Computed values

Compound, Space group, Theory, L* (CIELAB colour), Colour parameter a*, Color parameter b*, Chroma (C*ab)
rhombohedral Sr2Pt3Sn, R-3m, DFT-r2SCAN, 83, 0.00, 7, 7